formula	symmetry	functional	energy of formation [eV/atom]
Au₄CuAg₄	I-42m, #121	r2SCAN meta-GGA	0.06